the reaction Ru(CH3)Cp(CO)2* → Ru(CH2)Cp(CO)2* + H* on Ru(0001) precovered with 1.9 (Cp) per nm² (1.59 nm² cell) was studied in RPBE//rev-vdW-DF2 (remark: the clean surface's value is doubtful), where its energy of the transition state less that on the clean surface, both relative to the gas equals 0.74 eV.